Calculated properties

With GGA-PBEsol, we obtain for CaGaGe (#194) (lattice fixed to that of CaGaPb) a nearest-neighbor distance averaged over all atoms of 2.888 Å and a mean distance between the germanium site and the 3 closest atoms of 2.741 Å. Calculations on W3Hf2Ta3C8 (P2/m) (on the lattice of Cr3Hf2Ta3C8) with GGA-PBEsol yield a nearest-neighbor distance averaged over all atoms of 2.158 Å and a mean distance between the tungsten site and the 6 closest atoms of 2.152 Å. With r²SCAN, we obtain for BaPt2Si (#59) (lattice fixed to that of BaCo2Si) a nearest-neighbor distance averaged over all atoms of 2.645 Å and a mean distance between the platinum site and the 6 closest atoms of 2.570 Å. Calculations on Lu5BiTe4 (#71) (lattice fixed to that of Lu5BiSe4) with r²SCAN yield a nearest-neighbor distance averaged over all atoms of 2.858 Å and a mean distance between the tellurium site and the 6 closest atoms of 2.864 Å. Calculations on TiNb2TaC4 (#10) (strained +1.2% in shear between [100] and [010]) with r²SCAN yield a nearest-neighbor distance averaged over all atoms of 2.206 Å, a distance from niobium to the closest atom in its first coordination shell of 2.223 Å and a distance from Nb to its farthest first-shell neighbor of 2.247 Å. With r²SCAN, we obtain for TiNb3C4 (#25) (lattice fixed to that of TiNb3B4) a nearest-neighbor distance averaged over all atoms of 2.078 Å and a mean distance between the carbon site and the 2 closest atoms of 2.175 Å. With r²SCAN, we obtain for Mg2Ag3Cd3 (#187) (+1.6% [1-100] uniaxial strain, lateral dimensions fixed) a nearest-neighbor distance averaged over all atoms of 2.967 Å, a distance from magnesium to the closest atom in its first coordination shell of 2.957 Å and a distance from Mg to its farthest first-shell neighbor of 3.064 Å. With r²SCAN+rVV10, we obtain for InB3N2P2 (#25) (+3% (010) biaxial strain, out-of-plane dimension fixed) a nearest-neighbor distance averaged over all atoms of 1.756 Å, a distance from nitrogen to the closest atom in its first coordination shell of 1.414 Å and a distance from N to its farthest first-shell neighbor of 1.745 Å. Calculations on SC16 gallium monoarsenide (+2.4% (001) biaxial strain, out-of-plane dimension fixed) with r²SCAN yield a nearest-neighbor distance averaged over all atoms of 2.429 Å, a distance from gallium to the closest atom in its first coordination shell of 2.429 Å and a distance from Ga to its farthest first-shell neighbor of 2.571 Å. With GGA-PBEsol, we obtain for ZrHf2Zn3 (#123) (lattice fixed to that of ZrTi2Zn3) a nearest-neighbor distance averaged over all atoms of 2.732 Å and a mean distance between the hafnium site and the 14 closest atoms of 2.915 Å. Calculations on Ba5TaSb3O15 (P3m1) (on the lattice of Sr5TaSb3O15) with r²SCAN yield a nearest-neighbor distance averaged over all atoms of 2.069 Å and a first-shell ⟨d⟩ at the Ba site of 2.689 Å. With r²SCAN, we obtain for Co5Ni3Pt2 (#38) (strained +6.75% in shear between [010] and [001]) a nearest-neighbor distance averaged over all atoms of 2.440 Å, a distance from nickel to the closest atom in its first coordination shell of 2.334 Å and a distance from Ni to its farthest first-shell neighbor of 2.779 Å. Calculations on Nb6Sn2As (#189) (lattice fixed to that of Hf6Sn2As) with r²SCAN yield a nearest-neighbor distance averaged over all atoms of 2.746 Å and a first-shell ⟨d⟩ at the Nb site of 3.103 Å. Calculations on Hg3ZnSTe3 (#160) (strained +5.4% in shear between [11-20] and [0001]) with HSE yield a nearest-neighbor distance averaged over all atoms of 2.595 Å, a distance from mercury to the closest atom in its first coordination shell of 2.600 Å and a distance from Hg to its farthest first-shell neighbor of 2.938 Å. With HSE, we obtain for K2CdSiTe4 (#121) (+3% (110) biaxial strain, out-of-plane dimension fixed) a nearest-neighbor distance averaged over all atoms of 2.869 Å, a distance from cadmium to the closest atom in its first coordination shell of 2.906 Å and a distance from Cd to its farthest first-shell neighbor of 2.913 Å. With GGA-PBEsol, we obtain for Ag2PdSe2 (#36) (lattice fixed to that of Na2PdSe2) a nearest-neighbor distance averaged over all atoms of 2.547 Å and a first-shell ⟨d⟩ at the Ag site of 2.912 Å. Calculations on Sc2AuGa3 (#156) (strained +1.8% in shear between [0001] and [11-20]) with r²SCAN yield a nearest-neighbor distance averaged over all atoms of 2.650 Å, a distance from gallium to the closest atom in its first coordination shell of 2.558 Å and a distance from Ga to its farthest first-shell neighbor of 3.272 Å. Calculations on Hf5Bi2N3 (#166) (lattice fixed to that of Hf5In2N3) with r²SCAN yield a nearest-neighbor distance averaged over all atoms of 2.411 Å and a mean distance between the bismuth site and the 12 closest atoms of 3.141 Å. With r²SCAN+D3(BJ), we obtain for C10H6Cl2N2O4 (#2) (+2% (001) biaxial strain, out-of-plane dimension fixed) a nearest-neighbor distance averaged over all atoms of 1.213 Å, a distance from chlorine to the closest atom in its first coordination shell of 1.723 Å and a distance from Cl to its farthest first-shell neighbor of 1.723 Å. Calculations on TaRuW2Mo2 (#139) (lattice fixed to that of TaTiW2Mo2) with r²SCAN yield a nearest-neighbor distance averaged over all atoms of 2.743 Å and a mean distance between the ruthenium site and the 8 closest atoms of 2.740 Å. Calculations on Rb2PdPtO4 (Amm2) (+2.4% biaxial strain in the (100) plane, other dimensions held) with r²SCAN yield a nearest-neighbor distance averaged over all atoms of 2.203 Å, a distance from oxygen to the closest atom in its first coordination shell of 1.967 Å and a distance from O to its farthest first-shell neighbor of 1.975 Å. With r²SCAN, we obtain for Ti2Cr2N3 (#139) (strained +6.75% in shear between [110] and [001]) a nearest-neighbor distance averaged over all atoms of 1.988 Å, a distance from chromium to the closest atom in its first coordination shell of 1.989 Å and a distance from Cr to its farthest first-shell neighbor of 2.065 Å. With r²SCAN, we obtain for KTcCl6 (#166) (strained +1.12% in shear between [1-100] and [11-20]) a nearest-neighbor distance averaged over all atoms of 2.443 Å, a distance from chlorine to the closest atom in its first coordination shell of 2.305 Å and a distance from Cl to its farthest first-shell neighbor of 2.305 Å. Calculations on Zr12AlGaO2 (#148) (+1.5% (0001) biaxial strain, out-of-plane dimension fixed) with r²SCAN yield a nearest-neighbor distance averaged over all atoms of 2.392 Å, a distance from oxygen to the closest atom in its first coordination shell of 2.288 Å and a distance from O to its farthest first-shell neighbor of 2.292 Å.